DFT results

crystal  symmetry  case  method  remark  result
A-type lanthanum sesquioxide  -  cobalt-for-lanthanum substitution (Co_La)  r2SCAN  -  minimum Co–O interatomic distance in charge state 0 1.81 angstrom; off-centre displacement of the Co atom at charge 0 0.76 angstrom; minimum Co–O interatomic distance in charge state -1 1.96 angstrom; off-centre displacement of the Co atom at charge -1 0.82 angstrom; minimum Co–O interatomic distance in charge state -2 1.88 angstrom; off-centre displacement of the Co atom at charge -2 1.06 angstrom
YAG (Y3Al5O12)  Ia-3d  Co on Al's site, on the 16a site with 6 O neighbours at a mean 1.92 Å  HSE06  -  minimum Co–O interatomic distance in charge state +1 1.87 angstrom; off-centre displacement of the Co atom at charge +1 0.00 angstrom; minimum Co–O interatomic distance in charge state -1 2.08 angstrom; off-centre displacement of the Co atom at charge -1 0.00 angstrom
zircon-type ZrSiO4  -  cobalt-for-silicon substitution (Co_Si)  DD-RSH-CAM  this charge state isn't settled  minimum Co–O interatomic distance in charge state -2 1.88 angstrom; off-centre displacement of the Co atom at charge -2 0.00 angstrom; minimum Co–O interatomic distance in charge state -3 1.88 angstrom; off-centre displacement of the Co atom at charge -3 0.01 angstrom
ZrO2  Pca21  interstitial Co  HSE06  -  minimum Co–O interatomic distance in charge state -3 1.97 angstrom